DFT results

We ran HSE06 + spin-orbit coupling on electrons in Sn(BF4)2 [C2/m] and found that its Seebeck coefficient at 300 K (doping 1e+18 per cm³) is -531 μV/K, its Seebeck coefficient at 300 K (doping 1e+19 per cm³) is -335 μV/K, its Seebeck coefficient at 300 K (doping 1e+20 per cm³) is -153 μV/K and its Seebeck coefficient at 300 K (doping 1e+21 per cm³) is -42 μV/K.